First-principles data

Calculations on YSe2 in P4/nmm with r2SCAN yield a density of 5.95 g cm⁻³, an E_hull (compound itself excluded from the hull) of 43 meV/atom, a cohesive energy of the solid of 4.85 eV atom⁻¹ and a DOS(E_F) of 0.13 per eV per atom. Calculations on ZrPbBa2O6 in R-3 (temperature: 300) with Boltzmann equation in PET-OMat (on a structure that the potential relaxed and DFT didn't) yield a phonon mean-free-path at a normalised accumulated thermal conductivity of 0.5 at 300 K (Peierls–Boltzmann equation, ML interatomic potential) of 2.0 nm. Calculations on LaY2Ag3 in P-3m1 with r2SCAN yield a ρ_ph(300 K) along the best-conducting direction (r2SCAN) of 28.45 μΩ·cm, a maximum-to-minimum directional resistivity ratio from the r²SCAN functional of 1.18, an electrical resistivity due to phonon scattering at 77 K, calculated with Ziman's formula and the r2SCAN functional of 6.97 μΩ·cm, a temperature coefficient of the phonon-limited resistivity at 300 K in r2SCAN of 0.341 % per K, a Drude mean free time of electrons at 300 K from the r2SCAN functional of 8.3 fs and an unscreened plasma frequency ω_p from the r²SCAN functional of 4.33 eV. Calculations on Y6PtI10 in P-1 with r2SCAN+rVV10 yield a ΔE_f of -1.52 eV atom⁻¹. With HSE06, we obtain for K2TiO2S in C2/c a calculated E_g^dir of 3.98 eV, a density of 2.68 g cm⁻³ and an E_hull (compound itself excluded from the hull) of -3 meV/atom. Calculations on ZrBiSrKO6 in F-43m with HSE06 yield a ΔE_f of -2.24 eV atom⁻¹. Calculations on La4O5Cl2 in R-3m with r2SCAN+D4 yield a ΔE_f of -3.58 eV atom⁻¹. With PBEsol, we obtain for Mg3Ag12Cd3Al2 in R32 a density of 8.32 g cm⁻³ and a DOS(E_F) of 0.24 per eV per atom.